First-principles data

The etch step (*O)3Si(CH3) + HF(g) → (*O)3SiF + CH4(g) (HF replacing CH3) on amorphous SiO2 with 4.1 Si-CH3 per nm² (Si site, starting bonds (Å): O 1.62, O 1.64, O 1.67, C 1.85, cell 1.45 nm²) was studied in ωB97M-V//r2SCAN+rVV10 with a CCSD(T) cluster correction (remark: not checked against measurements; may include the release of crowding strain; one patch of a glass that a learned potential made; one site of one small amorphous model), where its reaction energy from the separated reactants to the separated products equals -1.68 eV, its energy change from the separated reactants to the products as adsorbed, desorption not included equals -1.89 eV and its energy to desorb the gaseous product equals 0.20 eV.
the WOCl4 + Al → WOCl3 + AlCl reaction with all species adsorbed on W(110) was studied in rev-vdW-DF2 (remark: this method puts whole depositions too far uphill), where its ΔE of reaction with adsorbates at infinite separation equals -1.06 eV.
The reaction [C4H7O2]* + Hf(NMe2)4 → NMe2* + [C4H7O2]Hf(NMe2)3 (Hf(NMe2)4 = tetrakis(dimethylamido)hafnium) at a full inhibitor layer of butanoic acid (bound by nPrCOOH + NH2* → C4H7O2* + NH3; 4.3 per nm²), less one molecule per cell, on a-Si3N4 with 4.3 NH2/nm² and 4.3 NH/nm² (1.16 nm² surface unit cell) was studied in rev-vdW-DF2//r2SCAN+rVV10 (remark: not checked against measurements; its edge-sharing tetrahedra may be unusually reactive; one patch of a glass that a learned potential made; the slab has a lower form), where its reaction energy from the separated reactants to the adsorbed products equals -1.13 eV and its reaction energy from the separated reactants to the separated products equals -0.38 eV.
The reaction HfCpCl3 → Hf(C5H5)Cl2* + Cl* (HfCpCl3 = trichloro(cyclopentadienyl)hafnium) on amorphous HfO2 with 6.7 OH per nm² (1.19 nm² cell) was studied in ωB97M-V//r2SCAN+rVV10 (remark: not checked against measurements; one patch of a glass that a learned potential made), where its reaction energy from the separated reactants to the adsorbed products equals -2.25 eV.
Within RPBE//rev-vdW-DF2, the reaction CCHCHCHCCHO* → CCCHCHCCHO* + H* on Mo(111) (remark: not checked against measurements) is found to have a ΔE of reaction with adsorbates at infinite separation of -0.57 eV.
the reaction SiHCl3* → SiHCl2* + Cl* on Ni/Si-terminated NiSi(111) precovered with 2.6 Si per nm² (1.16 nm² cell) was studied in r2SCAN+rVV10//rev-vdW-DF2 (remark: not checked against measurements), where its ΔE of reaction with adsorbates at infinite separation equals -0.85 eV.
Within optB88-vdW//rev-vdW-DF2, the decomposition of chemisorbed or physisorbed CH3NCH2 to surface-bound CH3NCH and H on Al/Ir-terminated IrAl(110) (remark: not checked against measurements) is found to have a ΔE of reaction with adsorbates at infinite separation of -0.27 eV.
Within r2SCAN+rVV10//rev-vdW-DF2, the reaction C2H5* → CH3CH* + H* on Si-terminated NiSi2(111) (remark: not checked against measurements) is found to have a ΔE of reaction with adsorbates at infinite separation of 1.06 eV.
BH* → B* + H* on Rh(211) was studied in r2SCAN+rVV10//rev-vdW-DF2 (remark: not checked against measurements; the slab's lower magnetic state isn't used), where its ΔE of reaction with adsorbates at infinite separation equals -0.34 eV.
Within ωB97M-V//r2SCAN+rVV10, the reaction O-H* + HfCl4 → O-HfCl3* + HCl at a full inhibitor layer of butanethiol (bound by BuSH + OH* → C4H9S* + H2O; 3.1 per nm²), less one molecule per cell, on a-Ta2O5 (4.7 OH/nm²) (1.27 nm² surface unit cell) (remark: not checked against measurements; one patch of a glass that a learned potential made; the separated products may be too high; the slab has a lower form) is found to have a reaction energy from the separated reactants to the separated products of -0.83 eV.
SiF3I_ads → SiF2I_ads + F_ads on silicon-terminated NbSi2(10-12) was studied in r2SCAN+rVV10//rev-vdW-DF2 (remark: not checked against measurements), where its ΔE of reaction with adsorbates at infinite separation equals -0.67 eV.
Within RPBE//rev-vdW-DF2, the reaction Ni(Cp)* → Ni(cyclo[CCHCHCHCH])* + H* on Ni(111) (remark: this method puts whole depositions too far uphill) is found to have a ΔE of reaction with adsorbates at infinite separation of 0.82 eV.